According to HSE06, Sr on Ga's site in beta-Ga2O3 in C2/m (charge +2, spin 3/2, on the Ga site with 6 O at a mean 2.00 Å, about Cs symmetry, nucleus: Sr with 7 O at 2.33 to 2.76 Å, part of the defect, 2.38 Å from the atom with the most spin) (remark: a lower, rearranged state exists; a state with opposed spins is lower; the ground state is unsure) has a ⁸⁷Sr quadrupolar coupling constant C_Q of -39.8 MHz, an asymmetry parameter η of 0.06, a spin density integrated over the atom's Voronoi cell of 0.018 electrons, a s-orbital spin population in the atom's PAW sphere of 0.002 electrons, a p-orbital spin population in the atom's PAW sphere of 0.013 electrons and a d-projected spin magnetization within the atom's PAW sphere of 0.006 electrons.
At the PBEsol on HSE06 geometries level, a Sr substitutional on Hf adjacent to a Ti substitutional on Hf in monoclinic HfO2 (charge -1, spin 1/2, about C1 symmetry, nucleus: Sr with 7 O at 2.27 to 2.55 Å, part of the defect, 4.45 Å from the atom with the most spin) (remark: this charge is never the stable one; the sign means little, as η is near 1) shows a ⁸⁷Sr quadrupolar coupling constant C_Q of 84.7 MHz.
At the r2SCAN on HSE06 geometries level, a F substitutional on O adjacent to a Sr substitutional on Hf in ordered Hf0.5Zr0.5O2 in Pc (polar orthorhombic phase, Hf and Zr in alternate (001) planes, charge 0, spin 1/2, on the O site with 2 Hf and 1 Zr at a mean 2.11 Å, about C1 symmetry, nucleus: Sr with 1 F at 2.25 Å and 7 O at 2.31 to 3.13 Å, part of the defect, 4.67 Å from the atom with the most spin) (remark: this charge is never the stable one; the defect's images may have set the spin's place) shows a ⁸⁷Sr quadrupolar coupling constant C_Q of -22.8 MHz and a spin density integrated over the atom's Voronoi cell of 0.007 electrons.